[HISS] interstitial O2 in a-InGaZnO with In:Ga:Zn = 10:1:1, at a site beside a void where it rests at charge 0 as a triplet O2 molecule, with O bonded to In at 2.64 Å, and O bonded to no metal, Fermi level at the conduction band minimum, against O2 gas (remark: a learned potential made the glass; not checked against measurements, and a related check on crystals missed; without dispersion; one site in one model): defect formation energy, q = 0 = 1.32 eV, defect formation energy, q = -1 = 0.23 eV
[LAK on r²SCAN geometries] non-crystalline InGaZnO4, O atom (bonded to 1 In, 1 Ga and 2 Zn; 3.75 Å from the defect) at an O vacancy (charge 0; the missing O was bonded to 3 In and 1 Ga; nearest metals In at 1.9 Å, In at 2.0 Å, In at 2.5 Å, Ga at 2.5 Å and Ga at 2.9 Å) (remark: such values missed their lab check; a learned potential made the glass): ¹⁷O NMR quadrupolar coupling parameter C_Q = 2.89 MHz
[TASK] oxygen vacancy (V_O) close to the interface between amorphous HfO2 and amorphous InGaZnO4, 5.1 Å into the amorphous InGaZnO4 from interface 1, at a site bonded to 2 Ga + 1 In + 1 Zn (remark: one site in one model; one charge is only metastable; the glass itself may hold the carrier; the defect moves or rebonds away from this site; not converged with the cell's size; a lower structure may be missing; the same calculation in HSE06 missed its lab check): (+2/0) charge transition level above the a-InGaZnO4 VBM = 2.58 eV
[PBEsol] otherwise H-passivated (110) surface of Si, band of the bend of SiH bonded to three Si (mixed with the bend of SiH bonded to Ge and two Si; one mode per cell) at the reacting site before the step SiH2Cl2(g) → SiHCl2* + H* (at two bonded surface atoms (bare Ge and bare Ge)), 1.3 nm² cell (remark: not checked against measurements; rough, from few k-points): in-plane IR intensity per cell (x + y) = 210 km/mol
[r²SCAN] a-InGaZnO (In:Ga:Zn = 1:1:4), O atom (bonded to 1 In, 1 Ga and 2 Zn; to 1 In, 1 Ga and 1 Zn without the defect; 2.76 Å from the defect) at interstitial H (charge -1; as H on metal; nearest metals Zn at 1.7 Å, In at 2.0 Å, Zn at 2.4 Å, Zn at 3.1 Å and Ga at 3.3 Å) (remark: not checked against measurements; a learned potential made the glass; usually not the lowest form at this charge; without the cell's charged background, about 0.2 eV higher per unit of positive charge; with the core hole its sign may differ): initial-state O 1s binding energy relative to the average for oxygen in the defect-free film = 0.09 eV, change in the atom's initial-state O 1s binding energy on introducing the defect = -0.02 eV
[RPBE] interstitial C at the (011) TB in C54-type TiSi2, one solute atom per 1.13 nm², with a the shortest axis and c the longest (remark: not checked against measurements; the fracture surfaces are metastable): free-surface minus interface segregation energy per solute atom (Rice-Wang, negative = embrittling), with the most stable site on either fracture surface = -1.99 eV
[r²SCAN+rVV10] unsupported (-101) nanosheet comprising 8 cationic layers of m-Hf0.5Zr0.5O2 (P21/c), Hf and Zr in alternate planes, with 1 H2O taken up on each face per 35 Å² cell (remark: not checked against measurements): average bond length d_avg of surface O coordinated to 3 metal atoms = 2.10 Å, Bader partial charge averaged over surface oxygen atoms bridging 3 cations = -1.31 e, mean OH–cation bond distance for surface OH with 1 cation neighbour = 1.98 Å, mean Bader charge of surface μ_1-OH = -0.65 e, ⟨M–OH⟩ bond length for surface OH shared by 2 metal centers = 2.18 Å, avg. OH Bader charge (at the surface, bound to 2 cations) = -0.68 e
[r²SCAN] Rh (Fm-3m), Mo migration by the vacancy mechanism, on Rh's site, paired with a vacancy of Rh (remark: this method missed its lab check on differences between solutes; a lower, disordered structure isn't counted): Ea for diffusion, equilibrium cv = 3.94 eV, diffusion activation energy at constant vacancy concentration = 2.10 eV
[ωB97X-D3(BJ)] gaseous InH(OH)⁺, singlet, cation of: hydrido(hydroxo)indium: harmonic wavenumber of normal mode 1 of 6 in order of increasing frequency = 470 cm⁻¹, harmonic wavenumber of normal mode 2 of 6 in order of increasing frequency = 483 cm⁻¹, harmonic wavenumber of normal mode 3 of 6 in order of increasing frequency = 703 cm⁻¹, harmonic wavenumber of normal mode 4 of 6 in order of increasing frequency = 807 cm⁻¹, harmonic wavenumber of normal mode 5 of 6 in order of increasing frequency = 2095 cm⁻¹, harmonic wavenumber of normal mode 6 of 6 in order of increasing frequency = 3850 cm⁻¹
[harmonic transition-state theory on optB88-vdW//rev-vdW-DF2] loss of one H atom from adsorbed CH2 to the surface, forming CH* and H*, on Si-terminated CoSi2(111) (remark: the same calculation in rev-vdW-DF2 missed its lab check on barriers): log₁₀ of the forward rate constant kf (s⁻¹) at 200 °C = -3.5, log₁₀ of the forward rate constant kf (s⁻¹) at 300 °C = -0.6, log₁₀ of the forward rate constant kf (s⁻¹) at 400 °C = 1.4, log₁₀(k_−1/s⁻¹), reverse step, per site with θ = 1 for each reacting adsorbate, T = 300 °C = 6.3
[HSE06-D3(BJ)//r²SCAN+rVV10] OH-terminated amorphous Al2O3 (7.2 OH nm⁻²), reaction O-H* + HfCp2Me2 → O-Hf(C5H5)Me2* + CpH (HfCp2Me2 = bis(cyclopentadienyl)dimethylhafnium), 1.11 nm² cell (remark: not checked against measurements; one patch of a glass that a learned potential made; the slab has a lower form): energy of the adsorbed products relative to the separated reactants = -1.42 eV, reaction energy from the separated reactants to the separated products = -0.60 eV, ΔE, separated reactants → separated products, annealed surface = -0.81 eV, desorption energy E_des of the gas-phase product = 0.82 eV
[PBE0-D3(BJ)//ωB97X-D3(BJ)] the gas-phase dissociative ionization e⁻ + SiHFClBr → SiHFBr⁺ + Cl + 2 e⁻ (remark: not checked against measurements): thermochemical reaction threshold ΔE(0 K) = 12.73 eV
[LAK on r²SCAN geometries] amorphous Ga2O3, Ga atom (bonded to 4 O at 1.82 to 1.91 Å) (the lower in coupling of 2 such), defect-free, quenched sample 2 (remark: such values missed their lab check; a learned potential made the glass): C_Q (e²qQ/h) of ⁷¹Ga = 12.6 MHz
[r²SCAN+rVV10] polar Pca2₁ phase of ZrO2 with 6.25 cat.% Ge, (001) film at 0% biaxial strain, one quasi-random Zr30Ge2O64 cell, uniform polarization reversal with oxygen crossing the cation planes, through Pbcm: average volume per cation in the transition-state structure = 32.93 Å3, calculated bandgap (at the transition state) = 3.99 eV
[r²SCAN] amorphous indium zinc oxide with an atomic In:Zn ratio of 1:1, In atom (bonded to 5 O; 2.59 Å from the defect) at interstitial H (charge -1; as a hydroxyl; nearest metals Zn at 2.4 Å, Zn at 2.5 Å, In at 2.5 Å, In at 2.6 Å and In at 2.7 Å) (remark: not checked against measurements; a learned potential made the glass; it may ionize in a larger cell; metals trap two of the electrons, and in HSE06 such forms are almost never as stable as charge +1; includes a lasting rearrangement of the glass; without the cell's charged background, about 0.2 eV higher per unit of positive charge; with the core hole its sign may differ): initial-state In 1s binding energy relative to the average for indium in the defect-free film = -0.12 eV, change in the atom's initial-state In 1s binding energy on introducing the defect = -0.14 eV
[harmonic transition-state theory on RPBE//rev-vdW-DF2] CHNH2* → NH2* + CH* on Al-terminated θ-CuAl2(001): log₁₀ of the forward rate constant kf (s⁻¹) at 200 °C = 3.8, log₁₀ of the forward rate constant kf (s⁻¹) at 300 °C = 5.6, log₁₀ of the forward rate constant kf (s⁻¹) at 400 °C = 6.8, log₁₀(k_−1/s⁻¹), reverse step, per site with θ = 1 for each reacting adsorbate, T = 300 °C = -3.0